Task: estimate the MACE-MPA-0 (machine-learned potential) result for SnSiGe2 (space group Fmm2).
Answer: enthalpy of mixing ΔH_mix from the Fmmm end members SnGe and SiGe 33.96 meV atom⁻¹